We ran PBEsol on Zn₂SrCl₂F₄ [Cm, #8] (remark: doubtful: the cell and its end members may not have kept one structure) and found that its mixing energy relative to SrZn₂F₆ and SrZn₂Cl₆ in the C2/m structure is 26.89 meV/atom.